Computed values

- Al4Sb3As [P-43m], K on Al's site, an ordered alloy: DD-RSH-CAM distance from the K atom to its nearest neighbour, As (charge -2) 2.94 Å, displacement of the K atom from the lattice site (charge -2) 0.90 Å